r2SCAN+rVV10 gives HfCp(NMe2)3 adsorbed on bare MgO(100) (coverage 0.71 per nm², intact) a deformation energy of the surface of 0.17 eV, a deformation energy of the adsorbate of 0.77 eV, an interaction energy of the deformed adsorbate and surface of -1.88 eV and a nonlocal dispersion term of the adsorption energy of -0.82 eV.
DLPNO-CCSD(T)/CBS//B3LYP-D4 plus ωB97M-V/SMD solvation predicts that Si-H cleavage by HF₂⁻(aq) in Si(OH)₂F-H (extra explicit waters: 3, etchant: 1 M, mechanism: associative) (remark: this method missed its lab check; the change with temperature is unreliable) has a log10 of the Eyring rate per bond in s⁻¹ (80 °C, 1 mol/L of etchant) of 2.6.